* Zr2CN (R-3m, no. 166), biaxial ε∥ = +1%, (0001) plane: GGA-PBEsol mean atomic volume 12.5 A^3/atom
* MgHg2Zn3Se6 (P31m): LDA mean atomic volume 24.1 A^3/atom
* ordered In0.5Ga0.5As (P3m1, no. 156): GGA-PBE mean atomic volume 26.7 A^3/atom
* Co2AgPd2Si5 (P4mm, no. 99): PET-OMat-S (machine-learned potential) mean atomic volume 13.5 A^3/atom